NaCl-type InSe by MACE-MPA-0 (machine-learned potential) => bulk modulus 34 GPa [expt.: bulk modulus 51.2 GPa (rock-salt, high-pressure phase, equation of state extrapolated to zero pressure, powder XRD)]
Li2SeO4 [P4_122] by PBEsol => bulk modulus 82 GPa
SnCuCa [P-62m] by PET-OMAD-S (machine-learned potential) => bulk modulus 59 GPa
SnKFBr2 [P2_1/m] by rVV10 => bulk modulus 19 GPa
Ga3Ni2Co [P4/mmm] by PBEsol => bulk modulus 184 GPa
Ni2Pd4Ge2Si [Amm2] by PET-OMat-S (machine-learned potential) => bulk modulus 163 GPa
InB2P2As [P3m1] by PET-OMAD-S (machine-learned potential) => bulk modulus 99 GPa
Cu3Ag2F8 [C2/m] by PBEsol => bulk modulus 36 GPa
ordered In0.25Al0.125Ga0.625Sb0.25As0.75 [Fmm2] by PET-OMat-S (machine-learned potential) => bulk modulus 52 GPa
Zr2Nb2C3 [R-3m] by MACE-MPA-0 (machine-learned potential) => bulk modulus 197 GPa
Mg3Lu2ScN3O3 [C2/m] by SevenNet-l3i5 (machine-learned potential) => bulk modulus 164 GPa
Ag5In3 [Amm2] by PET-OMat-S (machine-learned potential) => bulk modulus 63 GPa
SrNaAs [F-43m] by PBEsol => bulk modulus 31 GPa
Li3AlGa2S6 [Cm] by SevenNet-l3i5 (machine-learned potential) => bulk modulus 57 GPa
Pd4ScCa2Ge3 [P-4m2] by PBEsol => bulk modulus 99 GPa
ordered Zn0.5Cd0.5Se2 [P2_1/c] by MACE-MPA-0 (machine-learned potential) => bulk modulus 53 GPa
Ni3GeSi [P-6m2] by SevenNet-0 (machine-learned potential) => bulk modulus 172 GPa
ordered In0.4Ga0.6As0.6Sb0.4 [Imm2] by PET-OMat-S+D3(BJ) (machine-learned potential) => bulk modulus 54 GPa
Rh2Ga5 [C2/c] by PBEsol => bulk modulus 118 GPa
CuCo3Pt2Ti2 [Pm] by PET-OMat-S (machine-learned potential) => bulk modulus 176 GPa
Sr3Ta2TiO9 [P-3m1] by HSE06 => bulk modulus 191 GPa
Cu4Ag5 [I4/mmm] by MACE-MPA-0 (machine-learned potential) => bulk modulus 94 GPa
Al3Ni2Mn [P4/mmm] by MACE-MPA-0 (machine-learned potential) => bulk modulus 130 GPa
CoIr2Sc3 [P-3m1] by r²SCAN => bulk modulus 150 GPa
AgMg2BaSi [I4mm] by PET-OMat-S (machine-learned potential) => bulk modulus 40 GPa
Pd4PtNb [Cmmm] by PBEsol => bulk modulus 223 GPa
CuHf2Ge [P2_1/m] by PET-OMat-S (machine-learned potential) => bulk modulus 131 GPa
ZnSiSbAs [I212121] by PBEsol => bulk modulus 64 GPa
PdNb8 [Fmmm] by PET-OMAD-S (machine-learned potential) => bulk modulus 162 GPa
Ti4InC2P [P-6m2] by PET-OMat-S (machine-learned potential) => bulk modulus 140 GPa
Ti4Hf3C7 [R-3m] by PET-MAD-S 1.6 (machine-learned potential) => bulk modulus 227 GPa
SnAu4 [I4/m] by PET-OMat-S (machine-learned potential) => bulk modulus 104 GPa